Boltzmann equation in PET-MAD (on a structure that the potential relaxed and DFT didn't) predicts that CdGaSbS (R3m) (temperature: 300, grain: 50) has a phonon mean free path at 50% cumulative lattice thermal conductivity at room temperature (BTE, machine-learning potential) of 147.1 nm and a mean phonon thermal conductivity κ<sub>ph</sub> at room temperature and 50 nm grain size from the Boltzmann transport equation with a machine-learned interatomic potential of 3.6 W/m·K.